Computed values

Within HSE, a nickel-on-iridium substitution (Ni_Ir) (site 2 of 3) in tetragonal CrIr5 in P4/mmm (1 out of 45) is found to have a N(E) within ~0.4 eV of E_F of 0.667 states/eV per atom.
Within r²SCAN, a neutral nitrogen interstitial defect (N_i) in tetragonal Ca2Au3InAl4 in P-4m2 (supercell size: 30 atoms) is found to have a N(E) within ~0.4 eV of E_F of 0.381 states/eV per atom.
Experiment gives V2O3 (hexagonal, R-3c) a formation enthalpy of -1218.8 kJ/mol (298 K). Within r2SCAN+rVV10, bixbyite-type V2O3 (remark: doubtful: it includes the strain energy of another functional's geometry) is found to have a formation energy from the elements of -2.68 eV per atom.
Within PET-MAD-S 1.6 (machine-learned potential), tetragonal Zr4NbZn5 in P4/mmm is found to have a volume of 17.8 Å³/atom.